crystal, space group, case, functional, remark, result
monoclinic HfO2, P21/c, "Ir on Hf's site, charge +2, spin 3/2, about C1 symmetry, nucleus: O with 1 Ir at 1.93 Å and 2 Hf at 2.13 Å, 1.93 Å from the atom with the most spin", r2SCAN on HSE06 geometries, the ground state is unsure; in a test radical the isotropic part was over 25% off the all-electron value, isotropic ¹⁷O hyperfine constant A_iso -7.00 MHz; A_dip(¹⁷O) (A∥ = A_iso + 2A_dip) -6.22 MHz
α-alumina, R-3c, "vanadium substitutional on Al, charge +1, spin 1/2, about C1 symmetry, nucleus: O with 3 Al at 1.87 to 2.01 Å and 1 V at 1.88 Å, 1.88 Å from the atom with the most spin", PBEsol on HSE06 geometries, -, isotropic ¹⁷O hyperfine constant A_iso 3.27 MHz; A_dip(¹⁷O) (A∥ = A_iso + 2A_dip) -6.45 MHz; ¹⁷O NQCC -1.70 MHz; net unpaired spin inside the atomic Voronoi polyhedron 0.026 electrons